{"compound": "tetragonal Ga2 S1 Te1", "space_group": "P4/mmm", "system": "pressurized to 4 GPa", "method": "DFT (r2SCAN)", "unit-cell parameter a [Å]": 3.874, "lattice constant c [Å]": 5.487, "density [g cm⁻³]": 6.031, "average nearest-neighbour interatomic distance [Å]": 2.740, "minimum distance from S to its nearest neighbors [Å]": 2.740, "maximum distance from S to its first-shell neighbors [Å]": 2.744}
{"compound": "CaMg5Ga2", "space_group": "Immm", "method": "DFT (r2SCAN)", "computed band gap [eV]": 0.00}
{"compound": "hexagonal Ge1 Nb5", "space_group": "P-62m", "method": "MACE-MPA-0 (machine-learned potential)", "lowest optical phonon frequency at Γ (imaginary shown as negative) [1/cm]": -32.59}
{"compound": "monoclinic H3PO4 (phosphoric acid)", "space_group": "Cm", "system": "pressurized to 4 GPa", "method": "r2SCAN+D3(BJ)", "remark": "doubtful", "mh* (harmonic average over directions) [m₀]": 2.467}